DFT results

[DFT-PBEsol] orthorhombic HfAu3 [Pmmn], r2SCAN cell and atomic positions, with b > c > a: ⟨vF⟩ = 6.20 ×10⁵ m/s
[LAK] La5Ni6In11 [Cmmm], r2SCAN structure, axes c < a < b: ⟨vF⟩ = 3.74 ×10⁵ m/s
[r2SCAN with spin–orbit coupling] rhombohedral Zr3Pd4 [R-3], crystal structure from r2SCAN: ⟨vF⟩ = 3.17 ×10⁵ m/s
[DFT-HSE06] orthorhombic Sr2Pd2Al [Fdd2], r2SCAN-relaxed structure, c < a < b: ⟨vF⟩ = 4.16 ×10⁵ m/s
[DFT-PBEsol] tetragonal LaRh2Ge2 [I4/mmm], crystal structure from r2SCAN: ⟨vF⟩ = 5.12 ×10⁵ m/s
[DFT-HSE06] C15 HfW2 [Fd-3m], crystal structure from r2SCAN: ⟨vF⟩ = 8.08 ×10⁵ m/s
[DFT-r2SCAN] orthorhombic Rb5Cd2Tl11 [Amm2], r2SCAN cell and atomic positions, with b > c > a: ⟨vF⟩ = 6.70 ×10⁵ m/s
[LAK] Ti2CdC MAX phase, crystal structure from r2SCAN: ⟨vF⟩ = 5.25 ×10⁵ m/s
[DFT-HSE06] L12 Pt3Sn [Pm-3m], crystal structure from r2SCAN (remark: the lattice has imaginary phonons at 295 K in one or more functionals): ⟨vF⟩ = 4.04 ×10⁵ m/s
[DFT-PBEsol] hexagonal LaMgAg [P-62m], crystal structure from r2SCAN: ⟨vF⟩ = 3.16 ×10⁵ m/s
[DFT-PBEsol] B2 ZrRu [Pm-3m], r2SCAN structure: ⟨vF⟩ = 7.76 ×10⁵ m/s
[DFT-HSE06] tetragonal Na3Hg2 [P42/mnm], crystal structure from r2SCAN: ⟨vF⟩ = 7.02 ×10⁵ m/s
[DFT-HSE06] La3PbC [Pm-3m], r2SCAN structure: ⟨vF⟩ = 5.19 ×10⁵ m/s
[r2SCAN with spin–orbit coupling] Nb2B3 [Cmcm], r2SCAN structure, axes c < a < b: ⟨vF⟩ = 6.99 ×10⁵ m/s
[DFT-HSE06] NbO [Pm-3m], r2SCAN structure: ⟨vF⟩ = 7.83 ×10⁵ m/s
[DFT-HSE06] orthorhombic MgNi2P [Pnma], DFT structure at the r2SCAN level, a axis longest and c shortest: ⟨vF⟩ = 4.61 ×10⁵ m/s
[LAK] orthorhombic TiPtSi [Pnma], at the r2SCAN equilibrium geometry, lattice constants ordered b < a < c: ⟨vF⟩ = 2.47 ×10⁵ m/s
[DFT-HSE06] Pd5Cu5B2 [F-43m], r2SCAN structure: ⟨vF⟩ = 5.58 ×10⁵ m/s
[LAK] hexagonal ZrRhSn [P-62c], crystal structure from r2SCAN: ⟨vF⟩ = 2.79 ×10⁵ m/s
[DFT-r2SCAN] tetragonal Nb3Au2 [I4/mmm], crystal structure from r2SCAN: ⟨vF⟩ = 4.54 ×10⁵ m/s
[LAK] ZrGeTe [P4/nmm], r2SCAN structure: ⟨vF⟩ = 7.69 ×10⁵ m/s
[DFT-PBEsol] bcc Mg, crystal structure from r2SCAN (remark: the lattice has imaginary phonons at 295 K in one or more functionals): ⟨vF⟩ = 12.5 ×10⁵ m/s
[DFT-r2SCAN] cubic La4CoCd [F-43m], crystal structure from r2SCAN: ⟨vF⟩ = 1.77 ×10⁵ m/s
[DFT-PBEsol] B2 MgAg [Pm-3m], crystal structure from r2SCAN: ⟨vF⟩ = 13.4 ×10⁵ m/s
[DFT-r2SCAN] hexagonal LaCuPb [P63/mmc], crystal structure from r2SCAN: ⟨vF⟩ = 5.32 ×10⁵ m/s
[LAK] orthorhombic SrPdIn2 [Cmcm], r2SCAN cell and atomic positions, with b > c > a: ⟨vF⟩ = 7.40 ×10⁵ m/s
[r2SCAN with spin–orbit coupling] La3ZrSb5 [P63/mcm], r2SCAN structure (remark: without dispersion, so weakly bound layers or chains may lie too far apart): ⟨vF⟩ = 6.44 ×10⁵ m/s
[DFT-r2SCAN] MoPt2 [Immm], r2SCAN structure, axes a < b < c (remark: the lattice has imaginary phonons at 295 K in one or more functionals): ⟨vF⟩ = 6.33 ×10⁵ m/s
[DFT-r2SCAN] PdCd [P4/mmm], r2SCAN structure: ⟨vF⟩ = 12.4 ×10⁵ m/s
[DFT-r2SCAN] orthorhombic Pd3B [Pnma], r2SCAN-relaxed structure, c < a < b: ⟨vF⟩ = 5.49 ×10⁵ m/s
[DFT-HSE06] alpha-Ta5Si3 [I4/mcm], r2SCAN structure: ⟨vF⟩ = 6.45 ×10⁵ m/s
[DFT-r2SCAN] hexagonal LaRhIn [P-62m], crystal structure from r2SCAN: ⟨vF⟩ = 3.73 ×10⁵ m/s